First-principles data

| compound | symmetry | system | functional | remark | result | experiment |
|---|---|---|---|---|---|---|
| In₂RuVO₈ | P2/c, monoclinic | - | r²SCAN | - | volume per atom 11.3 Å³/atom | - |
| Mn₂Ni₃Si₃ | Pbam, orthorhombic | - | r²SCAN | - | net magnetic moment μ 0.00 μB/atom | - |
| Pt₂MoO₇(001) slab | P2₁/c, monoclinic | - | r²SCAN | - | valence band maximum below the vacuum level 7.18 eV | - |
| NaTaNb2N4 | Pmma | - | r²SCAN | - | net magnetic moment μ 0.00 μB/atom | - |
| TaCO₄ | Cmmm, orthorhombic | - | r2SCAN+rVV10 | - | density 4.59 g/cm3; decomposition energy ΔE_d (compound minus competing phases) 171 meV/atom; cohesive energy (E_coh) 6.75 eV/atom | - |
| CrVF7 | C2221 | - | r2SCAN+U+rVV10 | - | density 3.89 g/cm3; decomposition energy ΔE_d (compound minus competing phases) 27 meV/atom | - |
| BeSi₂Sb₂ | F222, orthorhombic | - | r2SCAN+rVV10 | - | E_f 0.04 eV/atom | - |
| AlO(NO₃) | Pca2₁, orthorhombic | - | r2SCAN+rVV10 | - | volume per atom 10.5 Å³/atom | - |
| LiPb₄MnTa₅S₁₁ | R3m, rhombohedral | - | r²SCAN | the magnetic order is undecided | net magnetic moment μ 0.00 μB/atom | - |
| FeTe₄ | P2₁/c, monoclinic | - | r2SCAN+rVV10 | - | net magnetic moment μ 0.00 μB/atom | - |
| SrF₂(100) slab | P4/nmm, tetragonal | - | r²SCAN | - | surface energy 0.46 J/m^2 | SrF2 (fluorite, Fm-3m): surface energy 0.42 J/m² (controlled cleavage) |
| CrBi3As | P21 | - | r2SCAN+rVV10 | - | E_f -0.08 eV/atom | - |
| Ru₂VO₇ | P2₁/c, monoclinic | - | r2SCAN+rVV10 | - | density 5.86 g/cm3; decomposition energy ΔE_d (compound minus competing phases) 15 meV/atom; cohesive energy (E_coh) 5.44 eV/atom; density of states at the Fermi level 0.24 per eV per atom | - |
| AgSbTe | P1̄, triclinic | start: HSE06 | G0W0 from HSE06 with spin-orbit coupling | - | classification margin from one-shot GW 0.16 eV; signed inversion gap at the G0W0 level (negative when bands are inverted) 0.16 eV | - |
| Fe₄VSe₅ | P2₁/m, monoclinic | - | r2SCAN+rVV10 | - | volume per atom 20.4 Å³/atom | - |
| Sr₂LaCoO₅ | C2, monoclinic | - | r2SCAN+U | - | density 6.00 g/cm3; decomposition energy ΔE_d (compound minus competing phases) 35 meV/atom | - |